Calculations on BiSc31O32(O2)16 [Cm] with r2SCAN meta-GGA yield an E_f of -3.06 eV atom⁻¹.
Calculations on palladium bismuth selenide (Pd2Bi3Se) [P-3m1] with r2SCAN+rVV10 yield an E_f of -0.23 eV atom⁻¹.
With r2SCAN meta-GGA, we obtain for the La-Rh-Ga compound La11Rh4Ga9 [Cmmm] an E_f of -0.73 eV atom⁻¹.
With r2SCAN meta-GGA, we obtain for V3C [Cmcm] (no spin) an E_f of -0.35 eV atom⁻¹.